Si dangling bond (backed by two Si and one O) near the interface of SiO2 on Si(001) under 1.5% biaxial tension, 0.8 angstroms inside the silicon from interface 2 by DFT-HSE06 (remark: one site in one model; this method failed its lab check) -> E(+1/0) − EV, with EV of Si 0.45 eV, Ec − E(+1/0), Si 0.43 eV, defect level (+1/0) above EV of a-SiO2 4.73 eV, separation between the amorphous SiO2 conduction-band edge and the +1/0 trap level, EC − Et 2.74 eV